DFT results

Compound  Symmetry  Case  Method  Remark  Result
LiHg₂AlSe₄  #82  -  GGA-PBEsol  -  average volume per atom 25 Å^3/atom
Cs4MoWO4S4  C2  -  DD-r2SCANH  -  calculated band gap 4.9 eV
Cd₂Ga₂S₅  #164  in the unit cell of Mg₂Ga₂S₅  r2SCAN+rVV10  -  calculated band gap 1.1 eV
VGaF₆  #148  -  GGA-PBEsol  -  average volume per atom 12 Å^3/atom
In₅AlP₄Sb₂  #156  +0.75% [1-100] uniaxial strain  SevenNet-l3i5 (machine-learned potential)  -  strain energy Es 0.306 meV per atom; σ (uniaxial, tension positive) 0.461 GPa
ZrCu₂Ga  #194  -  r2SCAN meta-GGA  -  formation energy per atom -0.4 eV atom⁻¹
Li₂ZnGeS₄  #121  -  r2SCAN-L  doubtful  reciprocal of the direction-averaged inverse hole effective mass 1.466 m0
Co₂Ni₃Cu  #123  -  r2SCAN meta-GGA  -  average volume per atom 11 Å^3/atom
Si₇C  #115  at a pressure of 15 GPa  GGA-PBEsol  -  electronic DOS in a window of about ±0.2 eV centered on the Fermi energy 0.090 states/eV per atom
BaZnPH  #156  -  PBEsol on HSE06 bands + SOC  -  electron mobility (directional average, 300 K) 122.6 cm² V⁻¹ s⁻¹; electron mobility perpendicular to the c axis at 300 K 166.2 cm² V⁻¹ s⁻¹; electron mobility parallel to c at 300 K 35.49 cm² V⁻¹ s⁻¹; 300 K hole mobility μp, avg. over crystal directions 59.24 cm² V⁻¹ s⁻¹; μh in the basal plane at 300 K 75.19 cm² V⁻¹ s⁻¹; mobility of holes in the c direction at 300 K 27.33 cm² V⁻¹ s⁻¹
Cu₂Al₂SeS₃  #5  -  PET-OMAD-S (machine-learned potential)  without LO-TO splitting  highest-frequency Γ mode without LO–TO splitting 426 cm^-1
SrV2O6  C2/m  -  HSE06 hybrid DFT  doubtful  average electron effective mass 4.79 m0
LuSc2Sn3O6  C2/m  -  r2SCAN meta-GGA  -  formation energy per atom -2.6 eV atom⁻¹
Sr₂AuAg  #123  -  HSE06 hybrid DFT  -  electronic DOS in a window of about ±0.2 eV centered on the Fermi energy 0.703 states/eV per atom; Fermi velocity averaged over the Fermi surface 5.613 10⁵ m/s; Voigt–Reuss–Hill shear modulus 15.69 GPa; E_VRH 40.11 GPa; stiffness matrix element C11 55.68 GPa; stiffness matrix element C12 17.62 GPa
BaNbRhAs₂  #119  -  r2SCAN meta-GGA  -  average volume per atom 23 Å^3/atom
SnSTe  #24  ε = -3% along [100], all other strain components zero  HSE06 hybrid DFT  -  average nearest-neighbour interatomic distance 2.526 angstrom; shortest Te–neighbor distance in the first coordination shell 2.739 angstrom; longest Te–X distance (X = first-shell neighbor) 2.739 angstrom